Simulation summary

CoNiSi4 [P4/mmm], neutral Ni vacancy, 24-atom cell, from the pure elements / SCAN (remark: doubtful: it includes the strain energy of another functional's geometry) / formation energy 2.9 eV
Nb$_{2}$SC MAX phase, neutral C interstitial, 32-site supercell, all Δμ = 0 relative to the elemental phases / PBE (remark: doubtful: it includes the strain energy of another functional's geometry) / formation energy 4.1 eV
Ni$_{2}$Pt [Immm, No. 71], neutral Pt monovacancy, 27-atom host supercell, Pt-rich regime / r²SCAN+rVV10 (remark: doubtful: it includes the strain energy of another functional's geometry) / formation energy 1.8 eV
FeB-type TiSi [Pnma], neutral C interstitial, 32-atom cell, Ti-rich / LDA (remark: doubtful: it includes the strain energy of another functional's geometry) / formation energy 1.5 eV
WNbS$_{4}$ [P$\bar{6}$m2, No. 187], neutral S monovacancy (next to 3 W), 24-site supercell, all Δμ = 0 relative to the elemental phases / PBE+D3(BJ) / formation energy 3.8 eV
GaAl6 [C2/m], neutral Ga vacancy, 35-atom cell, Al-rich / PBEsol / formation energy 0.6 eV
C15 Zn$_{2}$Hf [Fd$\bar{3}$m, No. 227], neutral B at an interstitial site, 24-atom host supercell, Hf-rich regime / r2SCAN / formation energy 1.3 eV
AlPtMo$_{6}$ [Pm$\bar{3}$, No. 200], neutral Al monovacancy, 32-site supercell, all Δμ = 0 relative to the elemental phases / SevenNet-0 (machine-learned potential) / formation energy 3.1 eV
LaRu2P2 [I4/mmm], neutral Ru-on-La antisite, 25-atom cell, from the pure elements / PET-OMAD-S (machine-learned potential) / formation energy 3.9 eV
MoTaSe$_{3}$Te [P3m1, No. 156], neutral Te antisite on the Se site (site 3 of 3), 24-site supercell, all Δμ = 0 relative to the elemental phases / PET-OMat-S (machine-learned potential) (remark: doubtful: it includes the strain energy of another functional's geometry) / formation energy 0.6 eV
TiSiC$_{2}$ [R3m, No. 160], neutral C interstitial, 28-site supercell, all Δμ = 0 relative to the elemental phases / PET-MAD-S 1.6 (machine-learned potential) / formation energy 2.8 eV
Cd2ZnS2Se [P3m1], neutral Cd vacancy (site 1 of 4), 36-atom cell, from the pure elements / PBEsol / formation energy 3.7 eV